DFT results

1. gas-phase reaction Ru(OH)Cl3 + H2O → Ru(OH)2Cl2 + HCl: ωB97X-D3(BJ) d(Ru-Cl) for the reacting bond of reactant 1 2.21 Å, BO_Mayer(Ru–Cl) of the reacting bond in reactant 1 1.06, Hirshfeld stockholder charge of the first reactant's ruthenium atom 0.58 e, separation between the H and O atoms of the second reactant's reacting bond 0.96 Å, MBO of the reacting H–O bond in reactant 2 1.00
2. activated complex of the bimolecular gas-phase abstraction in which RuCl4 and CH3 react to form RuCl3 and CH3Cl, doublet pathway: ωB97X-D3(BJ) d(Ru–Cl) of the breaking bond 2.35 Å, Mayer bond order of the scissile ruthenium–chlorine bond 0.81, r_C–Cl (forming bond) 2.22 Å, Mayer bond index for the forming C-Cl bond 0.37
3. activated complex through which RuCl4 and SiH2Cl2 exchange ligands in the gas phase to form RuHCl3 and SiHCl3, on the singlet surface: ωB97X-D3(BJ) d(Ru–Cl) of the breaking bond 2.27 Å, Mayer bond order of the scissile ruthenium–chlorine bond 0.70, d(Si–H) of the breaking bond 1.88 Å, Mayer bond order of the scissile silicon–hydrogen bond 0.28, r_Ru–H (forming bond) 1.63 Å, Mayer bond index for the forming Ru-H bond 0.60